Computed values

## C12H18Cu4I4N4 [P-1]
r2SCAN+SOC results
valence-band spin-splitting energy: 0.00 meV
valence-band spin-splitting coefficient α: 0.00 eV Å
spin splitting ΔCB: 0.00 meV
spin-splitting coefficient αCB: 0.00 eV Å

## In2S5 [Cc]
r2SCAN+rVV10 shifted to the HSE06 gap results
long-wavelength refractive index: 2.59
optical permittivity ε_opt: 6.70
real refractive index (589 nm): 2.86
birefringence Δn at long wavelengths: 0.205
optical anisotropy Δn (589 nm): 0.288
energy at which direct absorption first reaches 1 per micrometre: 2.04 eV

## beta-Rb2CO3
r²SCAN results
E_form: -1.88 eV per atom
expt.: Rb2CO3 (P21/c): formation enthalpy -273.22 kcal/mol (298 K)

## Y2Cu12Al5 [R-3m]
r²SCAN results
L*: 83
CIELAB a*: -1
CIELAB b* (+ yellow, − blue): 15
colour coordinate C* (CIELAB): 15

## ordered PdGa0.25Al0.75 [R3]
r²SCAN results
minimum Pd–Al interatomic distance: 2.55 angstrom
minimum Pd–Ga interatomic distance: 2.56 angstrom

## C14H21BrO3 [P21]
r2SCAN+rVV10 results
E_form: -0.18 eV per atom

## C9H15NO4 [P-1]
r2SCAN+rVV10 results
density of states effective mass for electrons: 13 mₑ
conduction band effective density of states Nc at room temperature: 1.2e+21 cm⁻³
energy separation between the two lowest conduction bands: 0.01 eV
hole effective mass: 15 mₑ
density-of-states mass md* for holes: 12 mₑ
effective DOS Nv (T = 300 K): 1e+21 cm⁻³

## PdTi3Se6 [R-3]
r²SCAN results
Se-site Vzz: 10.2 ×10²¹ V/m²
EFG asymmetry (Se): 0.12

## KPuO(AsO4) [C2/c]
r2SCAN+U results
K 3p orbital occupancy per atom: 6.0
band center ε_3p − E_VBM of occupied K states: -12.27 eV
Pu 6d orbital occupancy per atom: 1.3
band center ε_6d − E_VBM of occupied Pu states: -3.87 eV
Pu 5f orbital occupancy per atom: 4.8
band center ε_5f − E_VBM of occupied Pu states: -1.35 eV

## ZrRuAl5 [P4/mmm]
r²SCAN results
mean atomic volume: 16.9 Å³/atom

## Fe5Co2Ni3 [C2/m]
r²SCAN results
avg. Bader charge (Fe): 0.32 e
avg. Bader charge (Co): -0.22 e
avg. Bader charge (Ni): -0.39 e

## RbLaTeSe [R3m]
r2SCAN+rVV10 results
splitting of the top two valence bands: 0.00 eV

## Ti3TaC [C2/m]
r²SCAN results
ε2^inter(3 eV): 14
ε2^inter(5 eV): 11

## TaNbAu [P21/m]
r²SCAN results
remark: metallic, and in good metals electrons carry most of the heat
Pugh's ratio B/G: 2.98
P-wave velocity VP: 4.37 km/s
speed of sound (transverse waves): 2.10 km/s
average speed of sound: 2.36 km/s
Debye temperature (ΘD): 271 K
glass limit of κ_lat: 0.70 W/m-K

## LaRu2Al3 [Cmcm]
r²SCAN results
L*: 77
CIELAB a*: 2
CIELAB b* (+ yellow, − blue): 8
colour coordinate C* (CIELAB): 8

## Ti3PoCl7 [P3m1]
r2SCAN+U+rVV10 results
mean atomic volume: 26.4 Å³/atom

## CaYPS [R3m]
r²SCAN results
density of states effective mass for electrons: 0.91 mₑ
conduction band effective density of states Nc at room temperature: 2.2e+19 cm⁻³
energy separation between the two lowest conduction bands: 3.02 eV
hole effective mass: 0.62 mₑ
density-of-states mass md* for holes: 0.97 mₑ
effective DOS Nv (T = 300 K): 2.4e+19 cm⁻³

## K2Zn2MnTe4 [C2/m]
r2SCAN+rVV10 results
net magnetization: 0.00 Bohr magnetons per atom

## BiCoSnO5 [C2/c]
r2SCAN+U results
mean Bader atomic volume of bismuth: 18.1 Å³
mean Bader atomic volume of cobalt: 9.8 Å³
mean Bader atomic volume of tin: 9.9 Å³
mean Bader atomic volume of oxygen: 13.8 Å³

## Ba4FePu3O12 [P-1]
r2SCAN+U results
magnetic moment at the Fe site: 3.39 Bohr magnetons

## Bi6TiV2O16 [C2]
r²SCAN results
Ti-site Vzz: -7.65 ×10²¹ V/m²
EFG asymmetry (Ti): 0.13
Ti quadrupolar coupling constant CQ (absolute value): 45.7 MHz
frequency of the uppermost Ti NQR line: 9.77 MHz
V-site Vzz: -3.59 ×10²¹ V/m²
EFG asymmetry (V): 0.88

## CsCr3F9 [P6/mmm]
r2SCAN+U results
calculated E_CBM − E_VBM in the gapped spin channel: 7.00 eV

## Sr4Ru4O11 [Pm]
r²SCAN results
N_4d(EF) of Sr in states/(eV·Sr atom): 0.052
N_4d(EF) of Ru in states/(eV·Ru atom): 1.08
N_2p(EF) of O in states/(eV·O atom): 0.16

## BaLaZn4 [Imm2]
r²SCAN results
ε2^inter(0.5 eV): 103
ε2^inter(0.75 eV): 61
ε2^inter(1 eV): 37
ε2^inter(1.25 eV): 29
ε2^inter(1.5 eV): 24
ε2^inter(2 eV): 19

## KOsH2Br8 [P-1]
HSE06 results
calculated bandgap energy: 1.62 eV

## Ba3Co4Si16 [I4/mmm]
r²SCAN results
ħω_p: 2.90 eV
rms Fermi velocity ⟨v_F²⟩^(1/2): 3.07 ×10⁵ m/s
ρ0λ product: 19.6 ×10⁻¹⁶ Ω m²
lowest Drude plasma frequency: 2.71 eV
largest intraband plasma frequency: 3.00 eV
ρ × λ (best axis): 18.6 ×10⁻¹⁶ Ω m²

## CuPdP2O7 [C2]
r²SCAN results
hole band mass in a direction inclined at 20° to [001]: 6.5 mₑ
hole effective mass along b: 16 mₑ
mh* (20° from a*): 28 mₑ

## TlBa2LaO5 [Cmc21]
r²SCAN results
density of states effective mass for electrons: 0.42 mₑ
conduction band effective density of states Nc at room temperature: 6.9e+18 cm⁻³
energy separation between the two lowest conduction bands: 0.81 eV
hole effective mass: 3.6 mₑ
density-of-states mass md* for holes: 9.4 mₑ
effective DOS Nv (T = 300 K): 7.3e+20 cm⁻³

## BiAs3Se6 [P21/m]
HSE06 results
calculated minimum direct band gap: 1.18 eV
calculated fundamental gap including spin–orbit effects: 0.87 eV
calculated minimum vertical band gap in the presence of SOC: 1.02 eV

## HfRhZnAl [F-43m]
r²SCAN results
ε2^inter(0.5 eV): 0.12
ε2^inter(0.75 eV): 0.04
ε2^inter(1 eV): 6.4
ε2^inter(1.25 eV): 55
ε2^inter(1.5 eV): 52
ε2^inter(2 eV): 14

## La2Ni3Ga4Al [P-4m2]
r²SCAN results
ħω_p: 3.91 eV
rms Fermi velocity ⟨v_F²⟩^(1/2): 4.20 ×10⁵ m/s
ρ0λ product: 14.3 ×10⁻¹⁶ Ω m²
lowest Drude plasma frequency: 2.46 eV
largest intraband plasma frequency: 4.46 eV
ρ × λ (best axis): 11.0 ×10⁻¹⁶ Ω m²

## Pr2Ti2O5S2 [I4/mmm]
r²SCAN results
remark: 4f levels left out
hydrostatic pressure coefficient of the energy gap: 5.2 meV/GPa
calculated volume deformation potential of the band gap aV: -0.67 eV
calculated dE_g^dir/d ln V: -0.67 eV
incompressibility K: 130 GPa